First-principles data

Q: What does PET-OMAD-S+D3(BJ) (machine-learned potential) give for Ca$_{6}$N$_{2}$BiSb (space group Fm$\bar{3}$m, #225)?
A: The E$_{form}$ is -1.28 eV atom⁻¹.

Task: estimate the r²SCAN+rVV10 result for WMoTe4 (space group P-6m2) (remark: doubtful: it includes the strain energy of another functional's geometry).
Answer: E$_{form}$ -0.19 eV atom⁻¹

Task: estimate the PBE+rVV10L result for Sc2PCl3 (space group P4/mmm) (remark: doubtful: it includes the strain energy of another functional's geometry).
Answer: E$_{form}$ -1.66 eV atom⁻¹

Task: estimate the optB88-vdW result for Bi$_{2}$ScSbS$_{3}$Te$_{3}$ (space group Cm, #8).
Answer: E$_{form}$ -0.67 eV atom⁻¹

Q: What does PET-OMat-S (machine-learned potential) give for TaNbN$_{2}$ (space group Imm2, #44)?
A: The E$_{form}$ is -1.12 eV atom⁻¹.

Q: What does GGA-PBE give for Si$_{7}$Ge (space group R3, #146)?
A: The E$_{form}$ is 0.17 eV atom⁻¹.

Q: What does r²SCAN+rVV10 give for WGe2 (space group I4/mmm) (remark: doubtful: it includes the strain energy of another functional's geometry)?
A: The E$_{form}$ is 0.10 eV atom⁻¹.

Q: What does GGA-PBEsol give for HfZr$_{3}$Nb$_{2}$N$_{6}$ (space group P$\bar{6}$m2, #187)?
A: The E$_{form}$ is -1.67 eV atom⁻¹.

Q: What does GGA-PBEsol give for Rh$_{2}$CoNi$_{2}$Al$_{5}$ (space group C2/m, #12)?
A: The E$_{form}$ is -0.80 eV atom⁻¹.

Task: estimate the PW91 result for NaLiSr$_{6}$Ir$_{2}$O$_{12}$ (space group R32, #155) (remark: doubtful: it includes the strain energy of another functional's geometry).
Answer: E$_{form}$ -2.19 eV atom⁻¹

Q: What does PET-OMat-S+D3(BJ) (machine-learned potential) give for KZnBi (space group P4/nmm, #129)?
A: The E$_{form}$ is -0.23 eV atom⁻¹.

Task: estimate the SevenNet-l3i5 (machine-learned potential) result for B20 FeSi.
Answer: E$_{form}$ -0.55 eV atom⁻¹
Experimentally, it has a formation enthalpy of -0.404 eV/atom.

Task: estimate the GGA-PBE result for Pb$_{2}$SSe (space group R$\bar{3}$m, #166).
Answer: E$_{form}$ -0.63 eV atom⁻¹

Q: What does PBE+D3 give for Mg$_{3}$SnSi$_{2}$N$_{6}$ (space group P31m, #157)?
A: The E$_{form}$ is -0.88 eV atom⁻¹.

Q: What does rSCAN give for YCuZn$_{2}$ (space group Fm$\bar{3}$m, #225)?
A: The E$_{form}$ is -0.22 eV atom⁻¹.

Task: estimate the GGA-PBEsol result for BaCP$_{2}$ (space group R$\bar{3}$m, #166).
Answer: E$_{form}$ -0.03 eV atom⁻¹

Task: estimate the r²SCAN result for Ni$_{3}$SnPbS$_{2}$ (space group R$\bar{3}$m, #166).
Answer: E$_{form}$ -0.39 eV atom⁻¹

Q: What does rev-vdW-DF2 give for SnCuS$_{2}$ (space group P4mm, #99)?
A: The E$_{form}$ is -0.29 eV atom⁻¹.

Q: What does GGA-PBEsol give for SiGe$_{3}$O$_{8}$ (space group P3m1, #156) (remark: doubtful: it includes the strain energy of another functional's geometry)?
A: The E$_{form}$ is -1.88 eV atom⁻¹.

Q: What does r²SCAN+rVV10 give for 3R-WS2 (space group R3m) (remark: doubtful: it includes the strain energy of another functional's geometry)?
A: The E$_{form}$ is -0.96 eV atom⁻¹.
As measured, WS2 (hexagonal, P63/mmc) has a formation enthalpy of -259.4 kJ/mol, or -0.8962 eV/atom (298 K).

Task: estimate the PET-OMat-S+D3(BJ) (machine-learned potential) result for Cs2Ge2I3Br3 (space group Cm).
Answer: E$_{form}$ -1.25 eV atom⁻¹

Q: What does LAK give for Hf$_{5}$CPN$_{3}$ (space group Cm, #8) (remark: doubtful: it includes the strain energy of another functional's geometry)?
A: The E$_{form}$ is -1.40 eV atom⁻¹.

Task: estimate the WC result for LaRhGe3 (space group I4mm).
Answer: E$_{form}$ -0.78 eV atom⁻¹

Q: What does PBE+D3(BJ) give for Be$_{2}$IBr$_{3}$ (space group Cm, #8)?
A: The E$_{form}$ is -1.08 eV atom⁻¹.